Computed values

Crystal & Symmetry & Case & Functional & Remark & Result \\
\hline
α-quartz SiO$_{2}$ & - & phosphorus at the oxygen position & DD-RSH-CAM & the host's gap may be too wide; this method missed its lab check & (3+/2+) CTL above the VBM 3.13 eV; (3+/2+) CTL below the CBM 7.80 eV; (2+/+) CTL above the VBM 3.96 eV; (2+/+) CTL below the CBM 6.97 eV; (+/0) CTL above the VBM 4.25 eV; donor ionization energy (+/0) 6.67 eV \\
amorphous indium gallium zinc oxide with an atomic ratio of In:Ga:Zn = 2:1:2 & - & In atom (bonded to 5 O; 2.81 Å from the defect) at an O vacancy holding two H (charge 0; as two H on metals; the missing O was bonded to 1 In, 1 Ga and 2 Zn; nearest metals Zn at 2.0 Å, Zn at 2.0 Å, Ga at 2.5 Å, In at 2.8 Å and Zn at 3.1 Å) & HSE06 on r²SCAN geometries & such values missed their lab check, which had only other elements; a learned potential made the glass; includes a lasting rearrangement of the glass; the sign means little, as η is near 1 & QCC C_Q for In-115 208 MHz \\
fluorite-type CoSi$_{2}$ & #225 & - & PBEsol + Boltzmann transport with electron-phonon scattering & the same calculation in r2SCAN missed its lab check on Hall coefficients for a constant mean free path & weak-field ordinary Hall coefficient at 295 K 2.15 ×10⁻¹⁰ m³/C; phonon-limited Hall mobility μ$_{H}$ at 295 K 24 cm² V⁻¹ s⁻¹ \\
CoSi & #198 & randomly placed interstitial H atoms, 12.0 per 100 lattice sites & r²SCAN on PBEsol geometries & - & N(E$_{F}$) 0.40 states/(eV atom) \\
Ge & - & substitutional tantalum dopant, net spin 1 μB at charge 0 and 2 μB at charge -1 & DFT (r2SCAN) & such energies were too low in their lab check & vertical photoluminescence energy for electron capture at charge 0 0.28 eV; vertical electron photoionization energy of the defect in charge state -1 0.34 eV; vertical emission energy for radiative capture of a hole by the defect in charge state -1 0.11 eV; vertical valence-band-to-defect transition energy, initial charge 0 0.17 eV \\
[GeCl$_{3}$(OH)](aq) + H⁺(aq) + Cl⁻(aq) = [GeCl$_{4}$](aq) + H$_{2}$O & - & - & LC-ωPBE-D3(BJ)/SMD//B3LYP-D4 with no outer waters and a literature proton hydration energy & not checked against measurements, and ωB97M-V/SMD's mean absolute error on binding constants is 8.1 log units & log K value for the reaction at 25 °C 3.3 \\
Li-Nb co-doped wurtzite GaN with 16.7% Li and 16.7% Nb on the cation sites & - & stress-free, one quasi-random Ga32Li8Nb8N48 cell & r²SCAN+rVV10 & - & average effective coordination number of N 3.8; average first-shell bond length of N 1.959 angstrom \\
fcc ScH$_{2}$ & - & r2SCAN structure & LAK + Boltzmann transport with a constant relaxation time & the same calculation in r2SCAN missed its lab check on Hall coefficients for a constant mean free path & weak-field ordinary Hall coefficient at 295 K 0.090 ×10⁻¹⁰ m³/C \\
amorphous Al$_{2}$O$_{3}$ surface with an OH density of 7.2 nm⁻² & - & reaction O-H* + MoO2Cl2 → O-MoO2Cl* + HCl at a full inhibitor layer of isopropanol (bound by iPrOH + OH* → C3H7O* + H2O; 3.6 per nm²), 1.11 nm² cell & HSE06-D3(BJ)//r²SCAN+rVV10 & not checked against measurements; one patch of a glass that a learned potential made; the slab has a lower form & transition-state level, with the zero of energy at the separated reactants 0.07 eV; activation barrier relative to the adsorbed state 0.65 eV; adsorbed-product state energy with respect to the isolated reactants -0.07 eV; reaction energy between isolated reactants and isolated products -0.01 eV \\
NH on HfN(100) with mixed Hf/N termination & - & 1.03 nm² cell & r²SCAN+rVV10//rev-vdW-DF2 & not checked against measurements; the surface itself rearranges; the program warned about an electronic state & E$_{form}$ per adsorbate (mean, 3.9 nm⁻², reference states NH$_{3}$(g), H$_{2}$(g)) -0.45 eV \\
amorphous In-Ga-Zn oxide (In:Ga:Zn = 3:1:2) & - & Zn atom (bonded to 4 O at 1.87 to 2.07 Å), defect-free, quenched sample 1 & r²SCAN with semicore states & such values missed their lab check; a learned potential made the glass & nuclear quadrupole coupling constant C_Q of ⁶⁷Zn -30.7 MHz \\
elementary step *RhCl → *Rh + *Cl on Rh(111) & - & - & rev-vdW-DF2 & this method puts whole depositions too far uphill & surface reaction energy ΔE, each adsorbate in its own cell -0.02 eV \\
amorphous In2O3 & - & O atom (bonded to 4 In; 3.88 Å from the defect) at interstitial H (charge +1; as a hydroxyl; nearest metals In at 2.5 Å, In at 2.6 Å, In at 2.7 Å, In at 2.7 Å and In at 2.7 Å) & DFT (r2SCAN) & not checked against measurements; a learned potential made the glass; without the cell's charged background, about 0.2 eV higher per unit of positive charge; with the core hole its sign may differ & initial-state O 1s core-level shift (CLS) from the mean O binding energy in the defect-free film 0.26 eV; defect-induced initial-state shift in the O 1s binding energy of the same atom 0.16 eV \\
gas-phase reaction Pt(CH3)2(CO)2 → Pt(CH3)2(CO) + CO & - & - & a collision-limit estimate on ωB97M-V//PBE0-D3(BJ) with Lindemann falloff & not checked against measurements & decadic logarithm of the maximum rate coefficient in s⁻¹ at 300 °C in 100 Pa of N$_{2}$ 4.1 \\
fluorinated monoclinic HfO2(-111), with 18.3 F per nm² & - & etch step *HfF5 + *O + HF(g) + HF(g) → *HfF5-F + *O-H + HF(g) (HF splitting its H-F bond over HfF5 and O, with a second HF as the proton's relay), 1.31 nm² cell & rev-vdW-DF2//r²SCAN+rVV10 & not checked against measurements; other bonds change too; the barrier may be largely the molecule's release from another site; the product isn't quite the equation's; the surface is metastable, as it has a lower form & reverse reaction barrier with an intermediate as the initial state 0.44 eV \\
reaction MoF$_{6}$* + Zn* → MoF$_{5}$* + ZnF* on the Mo(110) surface & - & - & harmonic transition-state theory on rev-vdW-DF2 & this method missed its lab check on barriers; an adsorbed state has a lower form, perhaps behind a barrier; only an estimate, as no saddle converged; further bonds break past the saddle & log10 k$_{fwd}$ (s⁻¹ per site, unit coverages) at 200 °C 7.4; log10 k$_{fwd}$ (s⁻¹ per site, unit coverages) at 300 °C 8.6; log10 k$_{fwd}$ (s⁻¹ per site, unit coverages) at 400 °C 9.4 \\
gaseous SnF2(NH2)2 & - & name: diamidodifluorotin & binary-encounter-Bethe (BEB) theory on Hartree-Fock orbitals with an ωB97M-V threshold & not checked against measurements & total electron-impact ionization cross section at 12 eV 0.110 Å²; total electron-impact ionization cross section at 15 eV 0.604 Å²; total electron-impact ionization cross section at 20 eV 2.09 Å²; total electron-impact ionization cross section at 30 eV 5.14 Å²; total electron-impact ionization cross section at 50 eV 8.13 Å²; total electron-impact ionization cross section at 70 eV 9.16 Å² \\
bare W(110) & - & reaction SiH(NMe2)3 → SiH(NMe2)2* + NMe2* (SiH(NMe2)3 = tris(dimethylamino)silane) at a full inhibitor layer of butanethiol (bound by BuSH → C4H9* + S* + ½ H2; 2.7 per nm²), 1.48 nm² cell & r²SCAN+rVV10 & an unconfirmed saddle; the inhibitors move aside, over an unknown barrier & reacting Si-N distance at the transition state 2.56 angstrom; reacting N-W distance at the transition state 2.20 angstrom \\
single Cl-for-O substitution in a low-density model of amorphous InGaZnO$_{4}$ at 5.53 g/cm³ & - & - & DD-PBE0 & a learned potential made the glass; not checked against measurements; some of its traps are shallow in r2SCAN, and may ionise in a larger cell & σ of ε(+1/-1) over sites 0.11 eV \\
gas-phase reaction Si(OtBu)4 + H2S → Si(OtBu)3(SH) + tBuOH & - & - & ωB97M(2)//ωB97M-V & not checked against measurements; the barrier from the reactants' complex may be much higher & single-step enthalpy barrier at 298 K from separated reactants 171.3 kJ mol⁻¹ \\
beta-Si$_{3}$N$_{4}$ & - & chromium in an interstitial position, in the growth that favours it most, with chemical potentials relative to the elements of 0 eV for Cr & r²SCAN with HSE06 band edges & a lower state may be missing; not checked against measurements & formation energy at the VBM for charge state +2 -1.50 eV; formation energy at the VBM for charge state +1 0.27 eV; formation energy at the VBM for charge state 0 5.39 eV; formation energy at the VBM for charge state -1 10.50 eV; formation energy at the VBM for charge state -2 16.02 eV; formation energy at the VBM for charge state -3 20.87 eV \\
O vacancy with 2 added F atoms near the amorphous Al$_{2}$O$_{3}$/amorphous InGaZnO$_{4}$ interface & - & 5.1 Å into the amorphous Al2O3 from interface 1 & DFT (r2SCAN) & one site in one model; a nearby site is lower; a lower state of another sort isn't counted; a lower structure may be missing; not checked against measurements & reaction energy for defect passivation using F$_{2}$ molecules as source or sink of atoms, Fermi level at the middle of the amorphous InGaZnO$_{4}$ band gap (exothermic negative) -7.17 eV; energy change on passivating with 2 HF and liberating H$_{2}$ (negative if exothermic), E$_{F}$ at mid-gap of amorphous InGaZnO$_{4}$ -1.53 eV \\
gaseous Ru(allyl) & - & name: (allyl)ruthenium & PBE0-D3(BJ)//ωB97X-D3(BJ) & not checked against measurements; lacks the spin-orbit correction & EA_v 0.37 eV \\
amorphous In-Zn mixed oxide with a molar In-to-Zn ratio of 1:1 & - & Zn atom (neighbours O at 1.87, 1.96, 2.05 and 2.17 Å; nearest metal Zn at 2.96 Å), defect-free, quenched sample 4 & r²SCAN ΔSCF & not checked against measurements; a learned potential made the glass & Zn 2p XPS binding energy shift vs. the mean over Zn atoms in the defect-free film -0.13 eV \\
reaction 3 RhCl(PF3)2(g) + 11/2 SiH3N(CH3)2(g) → Rh3Si4(s) + 6 PF3(g) + 11/2 CH3NCH2(g) + 3/2 SiCl2(g) + 11 H2(g) & - & - & optB88-vdW//rev-vdW-DF2 & this method missed its lab check, putting depositions too far uphill & ΔE$_{elec}$ of reaction 2.50 eV; reaction Gibbs energy at 200 °C with all gaseous species at partial pressures of 1 bar -8.66 eV; reaction Gibbs energy at 300 °C with all gaseous species at partial pressures of 1 bar -10.63 eV; reaction Gibbs energy at 400 °C with all gaseous species at partial pressures of 1 bar -12.60 eV \\
amorphous ZrO2 on amorphous Al2O3 & - & O atom (bonded to 1 Al at 1.84 Å and 3 Zr at 2.06 to 2.65 Å; 2.4 Å from the defect's centre; 0.6 Å into the amorphous ZrO2 from the interface) at an O vacancy (charge 0; 1.7 Å into the amorphous ZrO2 from the interface) in a stack & PBEsol ΔSCF on HSE06 geometries & atoms' shifts narrowly missed their lab check; one small model of the interface & O 1s core-electron binding energy shift (ΔCEBE), zeroed at the interior average of the amorphous ZrO$_{2}$ film without the defect 0.45 eV; O 1s core-level shift in the initial-state approximation, relative to the average for atoms inside the amorphous ZrO$_{2}$ in the absence of the defect 0.25 eV; final-state term in ΔE$_{B}$(O 1s), taking the interior mean of the defect-free amorphous ZrO$_{2}$ as zero 0.20 eV \\
isolated Mo adatom on clean β-Mo$_{2}$N(001) & - & unreacted with the surface & r²SCAN+rVV10 & this method missed its lab check; the slab's magnetism may be an artefact & adatom binding energy E$_{b}$, free-atom reference (positive = bound) 3.61 eV \\
amorphous In-Ga mixed oxide with a molar In-to-Ga ratio of 3:1 & - & O atom (bonded to 2 In and 1 Ga at 1.82 to 2.15 Å), defect-free, quenched sample 1 & DFT (r2SCAN) & such values missed their lab check; a learned potential made the glass; the sign means little, as η is near 1 & C_Q(¹⁷O) -4.32 MHz; EFG asymmetry parameter η 0.98 \\
an O vacancy with added H near the interface of amorphous Al2O3 on amorphous InGa3Zn2O8 & - & 1.1 Å into the amorphous InGa3Zn2O8 from interface 1 & DFT (r2SCAN) & one site in one model; a lower structure may be missing; the passivant doesn't stay bonded at the defect; includes a wider rearrangement of the stack; an unsure charge correction; not checked against measurements & binding energy E$_{b}$ referenced to an isolated H atom, positive for a bound state, for the Fermi level at the valence band maximum of amorphous InGa$_{3}$Zn$_{2}$O$_{8}$ 4.89 eV; H binding energy with E$_{F}$ at midgap of a-InGa$_{3}$Zn$_{2}$O$_{8}$ (free-atom reference, positive = bound) 4.03 eV; binding energy of H relative to a free H atom (positive if bound), Fermi level at the CBM of amorphous InGa$_{3}$Zn$_{2}$O$_{8}$ 3.18 eV \\
clean InN(0001) with N adatoms & - & reaction 2 N (adatoms) → N2(g) (desorption of a group V dimer) at two adatoms in neighbouring hollows (bare N and bare N), not counting the cost of moving one adatom there from the 2×2 pattern, 1.30 nm² cell & rev-vdW-DF2//r²SCAN+rVV10 & not checked against measurements; a spin crossing wasn't calculated & forward reaction barrier, E$_{a}$,fwd 1.66 eV; backward barrier from the adsorbed products 4.68 eV \\
C40 VSi2(0001) / 7 atomic planes of Ta-terminated rock-salt TaN(111) / C40 VSi2(0001) junction & - & listed from the bottom up, matched at 3:7:3 surface cells, strained by up to 3.1%, each crystal's close-packed rows turned from the last one's by 18° then 18° & DFT (r2SCAN) & an idealized interface & interlayer distance between TaN and the upper VSi$_{2}$ 2.26 angstrom; shortest N-Si distance across the top TaN/VSi$_{2}$ interface 3.59 angstrom; shortest N-V distance across the top TaN/VSi$_{2}$ interface 3.67 angstrom; shortest Ta-Si distance across the top TaN/VSi$_{2}$ interface 2.46 angstrom; shortest Ta-V distance across the top TaN/VSi$_{2}$ interface 2.56 angstrom \\
Si & - & substitutional sulfur dopant, net spin 0 μB at charge +2 and 1 μB at charge +1 & DFT (r2SCAN) & such energies were too low in their lab check & vertical photoluminescence energy for electron capture at charge +2 0.54 eV; vertical electron photoionization energy of the defect in charge state +1 0.59 eV; vertical emission energy for radiative capture of a hole by the defect in charge state +1 0.19 eV; vertical valence-band-to-defect transition energy, initial charge +2 0.24 eV \\